Calculated properties

Formula  Case  Method  Remark  Result
amorphous Ga2O3  Ga atom (bonded to 4 O; 3.40 Å from the defect) at interstitial H (charge -1; as a hydroxyl; nearest metals Ga at 2.4 Å, Ga at 2.5 Å, Ga at 2.8 Å, Ga at 3.0 Å and Ga at 3.0 Å)  LAK on r2SCAN geometries  such values missed their lab check; a learned potential made the glass; metals trap two of the electrons; includes a lasting rearrangement of the glass  ⁷¹Ga quadrupole coupling C_Q (eQV_zz/h) -20.1 MHz
amorphous Ga-Zn-O with Ga:Zn = 1:2  Zn atom (neighbours O at 1.89, 1.90 and 1.95 Å; nearest metal Zn at 2.83 Å; 2.84 Å from the defect) at an O vacancy (charge +2; the missing O was bonded to 4 Zn; nearest metals Zn at 2.2 Å, Zn at 2.6 Å, Zn at 2.8 Å, Ga at 3.1 Å and Zn at 3.3 Å)  HSE06 on r2SCAN geometries  such values missed their lab check; a learned potential made the glass; includes a lasting rearrangement of the glass  C_Q(⁶⁷Zn) 45.4 MHz; η (EFG) 0.23